S6Sn2V [P-3m1], +2% biaxial strain in the (0001) plane; PBE+D3(BJ); average volume per atom: 21 Å3/atom
AsIn3P2 [I-4m2]; PET-OMat-S (machine-learned potential); average volume per atom: 27 Å3/atom
Mn3Ni3Sn2 [Amm2], +1.2% biaxial strain in the (001) plane; SevenNet-l3i5 (machine-learned potential); average volume per atom: 14 Å3/atom
Pd3Rb2Se4 [Fddd], +0.5% uniaxial strain along [010]; r2SCAN meta-GGA; average volume per atom: 27 Å3/atom
As2MnNiSr [I-4m2]; r2SCAN meta-GGA; average volume per atom: 20 Å3/atom
NbSi7C8 [P3m1]; GFN1-xTB (tight binding); average volume per atom: 12 Å3/atom
NbO14TaY6 [C2/m], -1.5% biaxial strain in the (010) plane; SevenNet-l3i5+D3(BJ) (machine-learned potential); average volume per atom: 13 Å3/atom
Ag6SnZn [Pmm2]; PET-MAD-S 1.6 (machine-learned potential); average volume per atom: 18 Å3/atom